Simulation summary

| formula | symmetry | method | incompressibility [GPa] |
|---|---|---|---|
| Al1 Ga2 N1 P2 | Imm2 | N12 | 111 |